First-principles data

TaC electrode on a bilayer dielectric of 2.4-nm-thick HfO$_{2}$ and 0.4-nm-thick SiO$_{2}$ with 2 carbon and 1 nitrogen atoms in the oxygen plane; DFT-PBEsol; work of separation W$_{sep}$: 8.55 J/m^2
Ca on MgS-capped InP(110) (cap thickness: 3 atomic layers); DFT-PBEsol; work of separation W$_{sep}$: 1.20 J/m^2
MoC on 2.5 nm HfO2 and 0.7 nm SiO2, cap plane with 1 Sc; DFT-PBE; work of separation W$_{sep}$: 2.88 J/m^2
HfN electrode on a bilayer dielectric of 2.2-nm-thick HfO$_{2}$ and 0.7-nm-thick SiO$_{2}$ with 1 carbon and 2 nitrogen atoms in the oxygen plane; DFT-PBEsol; work of separation W$_{sep}$: 8.50 J/m^2
Σ5(210) grain boundary in silver with segregated yttrium; our DFT code (PBE); work of separation W$_{sep}$: 1.59 J/m^2; segregation energy of the most weakly bound segregant: -0.647 eV; grain-boundary expansion e$_{GB}$: 0.958 Å
TiN/HfO$_{2}$ (2.1 nm)/SiO$_{2}$ (0.5 nm) stack with 1 Ta in the cap plane, 3 N in the O plane and 4 Hf in the contact plane; PBEsol rigid separation; work of separation W$_{sep}$: 6.52 J/m^2
type-B NiSi$_{2}$/Si interface with Ir first and a doping concentration of 3 × 10²⁰ cm⁻³; DFT-PBE; work of separation W$_{sep}$: 2.37 J/m^2
Σ5(310) grain boundary in nickel with segregated tantalum; VASP (PBEsol); work of separation W$_{sep}$: 4.93 J/m^2; grain-boundary segregation energy E$_{seg}$: -1.17 eV per solute; Rice–Wang embrittling potency: -0.858 eV per solute; segregation energy of the most weakly bound segregant: -1.17 eV
ZrN/HfO$_{2}$/SiO$_{2}$ (t_HfO$_{2}$ = 1.9 nm, t_SiO$_{2}$ = 0.7 nm, O plane with 3 N, contact plane with 4 Ga); PBEsol rigid separation; work of separation W$_{sep}$: 5.22 J/m^2
type-B CoSi$_{2}$ on silicon doped at 3 × 10²⁰ cm⁻³ with phosphorus occupying 1/3 of the sites in plane 2; our DFT code (PBE); work of separation W$_{sep}$: 2.61 J/m^2; energy depth of E$_{F}$ within the slab's own electronic bands: 0.00 eV; log₁₀ ρ$_{c}$ (n-type): -9.34 Ω cm²; log10 of the p-type contact resistance-area product: -8.55 Ω cm²
Σ7(21-30) titanium bicrystal with both Ni and S at the interface; VASP (PBEsol); work of separation W$_{sep}$: 3.41 J/m^2; grain-boundary segregation energy E$_{seg}$: -1.09 eV per solute; grain-boundary expansion e$_{GB}$: 0.527 Å
TiC metal gate on 2.1 nm of HfO$_{2}$ over 0.7 nm of SiO$_{2}$ with 2 aluminum atom(s) in the capping plane, 3 oxygen-plane and 4 contact-plane sites vacant, and 3 nitrogen plus 1 oxygen atoms in the second plane; DFT-PBE; work of separation W$_{sep}$: 7.47 J/m^2
Σ5(210) grain boundary in copper with segregated boron; VASP (PBEsol); work of separation W$_{sep}$: 3.23 J/m^2; grain-boundary segregation energy E$_{seg}$: -1.45 eV per solute; segregation energy of the most weakly bound segregant: -1.45 eV; grain-boundary expansion e$_{GB}$: 0.377 Å
Rh on 2-plane MgS on InP(110); DFT-PBEsol; work of separation W$_{sep}$: 1.33 J/m^2
W Σ5(310) with two B; our DFT code (PBE); work of separation W$_{sep}$: 6.08 J/m^2; grain-boundary expansion e$_{GB}$: 0.469 Å
Y3Si5 on Si, La first, doped to 2.5 × 10²⁰ cm⁻³; DFT-PBEsol; work of separation W$_{sep}$: 2.96 J/m^2; energy depth of E$_{F}$ within the slab's own electronic bands: 0.00 eV